1. InMn (space group P4/mmm, tetragonal): DFT-HSE06 calculated band gap 0.00 eV
2. moganite (silicon dioxide) (space group C2/c, monoclinic), -3% uniaxial strain along [100]: DD-r2SCANH calculated band gap 10.42 eV; vs measured: unstrained SiO2 (quartz, P3121): band gap 9.0 eV (approximate)